First-principles data

Task: estimate the PBEsol+U result for MgCd2ZnSe4 (Cm).
Answer: hole eff. mass (directional harmonic avg.) 0.314 m0 and excess enthalpy over a mechanical mixture of Cm Cd3ZnSe4 and Cm Mg3ZnSe4 3.593 meV atom⁻¹

Task: estimate the AM05 result for CsRbAu2I2F4 (No. 8) (remark: doubtful: it includes the strain energy of another functional's geometry).
Answer: enthalpy of formation -1.39 eV atom⁻¹

Task: estimate the r2SCAN result for ZnO2 (No. 205) (+3% biaxial (001) strain at constant perpendicular cell length).
Answer: calculated minimum vertical band gap 2.844 eV

Q: What does r2SCAN+D3(BJ) give for Lu2S3 (No. 62)?
A: The enthalpy of formation is -2.40 eV atom⁻¹.